aluminum sulfide (Al2S3) (C2/m), (001)-plane biaxial strain: -2% / r2SCAN+D3(BJ) (remark: without LO-TO splitting) / ω_max(Γ) 566 cm-1
ordered Cs0.25Rb0.75HPo (Imm2) / PBEsol (remark: without LO-TO splitting) / ω_max(Γ) 3966 cm-1
Al5AuLa (P4/mmm) / PBEsol (remark: without LO-TO splitting) / ω_max(Γ) 310 cm-1
SnAl2ZnSb4 (I-42m) / PET-OMAD-S (machine-learned potential) (remark: without LO-TO splitting) / ω_max(Γ) 312 cm-1
Ga4P3N (R3m) / r2SCAN (remark: without LO-TO splitting) / ω_max(Γ) 592 cm-1
Sc2RbCl7 (Cmmm), (001)-plane biaxial strain: +1.5% / PBEsol (remark: without LO-TO splitting) / ω_max(Γ) 278 cm-1
KRbTeSe (P3m1) / PET-OMAD-S (machine-learned potential) (remark: without LO-TO splitting) / ω_max(Γ) 167 cm-1
GaPdV2 (P4/mmm) / PBEsol (remark: without LO-TO splitting) / ω_max(Γ) 280 cm-1
LuAt3 (Cmcm), at the lattice parameters of LaAt3 / HSE06+D3(BJ) (remark: without LO-TO splitting) / ω_max(Γ) 120 cm-1
Li2TlPO4 (I-42m) / r2SCAN (remark: without LO-TO splitting) / ω_max(Γ) 983 cm-1
ordered Sn0.5Ge0.5O2 (I-4m2), P = 5 GPa / r2SCAN (remark: without LO-TO splitting) / ω_max(Γ) 850 cm-1
Zn2BeMnO4 (I-42m) / PBEsol (remark: without LO-TO splitting) / ω_max(Γ) 663 cm-1
ScMn5 (F-43m) / HSE06 (remark: not the ground state; doubtful; without LO-TO splitting) / ω_max(Γ) 257 cm-1
Lu2In (P63/mmc), on the lattice of Y2In / r2SCAN (remark: without LO-TO splitting) / ω_max(Γ) 124 cm-1
gamma-triphosphorus pentanitride, P = 16 GPa / r2SCAN (remark: without LO-TO splitting) / ω_max(Γ) 1229 cm-1
Ba2BiTaO6 (R-3), at 5 GPa / PBEsol (remark: without LO-TO splitting) / ω_max(Γ) 790 cm-1
K2CaTiS4 (P2/m) / PET-OMat-S (machine-learned potential) (remark: without LO-TO splitting) / ω_max(Γ) 300 cm-1
CuPdHfSi2 (I-4m2) / PET-OMat-S (machine-learned potential) (remark: without LO-TO splitting) / ω_max(Γ) 518 cm-1
In4HgP4Se (R3m) / r2SCAN (remark: without LO-TO splitting) / ω_max(Γ) 328 cm-1
AcInTe2 (P21/m) / r2SCAN (remark: without LO-TO splitting) / ω_max(Γ) 151 cm-1
GaMg3N (Pm-3m) / r2SCAN (remark: without LO-TO splitting) / ω_max(Γ) 513 cm-1
AuTi3N (Pm-3m), (001)-plane biaxial strain: +3% / PET-OMat-S (machine-learned potential) (remark: without LO-TO splitting) / ω_max(Γ) 680 cm-1
Al2InFe (I4/mmm) / r2SCAN (remark: doubtful; without LO-TO splitting) / ω_max(Γ) 296 cm-1
Cu2CaGeTe4 (I-42m), -1.6% biaxial strain in the (100) plane / HSE06 (remark: without LO-TO splitting) / ω_max(Γ) 239 cm-1
AuPdV2S4 (P-3m1) / PET-MAD-S 1.6 (machine-learned potential) (remark: without LO-TO splitting) / ω_max(Γ) 495 cm-1
AuAg2RbS2 (C2/m), (010) biaxial strain, ε∥ = +1.6%, ε⊥ = 0 / PBEsol (remark: without LO-TO splitting) / ω_max(Γ) 352 cm-1
ordered AlP0.5As0.5 (R-3m) / r2SCAN (remark: without LO-TO splitting) / ω_max(Γ) 427 cm-1
Heusler AlCo2Nb, +3% shear deformation between [001] and [110] / PBEsol (remark: without LO-TO splitting) / ω_max(Γ) 337 cm-1
YScIn2N4 (P4/mmm) / PET-OMat-S (machine-learned potential) (remark: without LO-TO splitting) / ω_max(Γ) 480 cm-1
InGa3AlSb5 (Imm2) / PET-OMat-S (machine-learned potential) (remark: without LO-TO splitting) / ω_max(Γ) 317 cm-1
HfY2MgO6 (R-3) / LDA (remark: without LO-TO splitting) / ω_max(Γ) 711 cm-1
InAsO4 (I-4) / PBEsol (remark: without LO-TO splitting) / ω_max(Γ) 846 cm-1